crystal, space group, theory, remark, magnetic moment [Bohr magnetons per atom]
Mo8N5, P-4m2, r²SCAN, the magnetic order is undecided, 0.00
Tm₃AsSe₂, "Immm, #71", r²SCAN, 4f moments left out, 0.00